Simulation summary

ordered Mg0.5Zn0.5S (P-4m2), (001) biaxial strain, ε = +1.5% by DFT-PBEsol → atomic volume 21.0 A^3/atom